compound  symmetry  theory  result
LaZrPd4Al2  P-6m2  r²SCAN  La 5d PDOS at E_F (states/eV/La atom) 1.08; La 4f PDOS at E_F (states/eV/La atom) 0.093; Zr 4d PDOS at E_F (states/eV/Zr atom) 1.23; Pd 4d PDOS at E_F (states/eV/Pd atom) 0.20; Al 3p PDOS at E_F (states/eV/Al atom) 0.76
monoclinic La3Zn7Ga4  C2/m, no. 12  r²SCAN  La 5d PDOS at E_F (states/eV/La atom) 0.49; La 4f PDOS at E_F (states/eV/La atom) 0.074; Zn 3d PDOS at E_F (states/eV/Zn atom) 0.008; Ga 4s PDOS at E_F (states/eV/Ga atom) 0.025; Ga 4p PDOS at E_F (states/eV/Ga atom) 0.27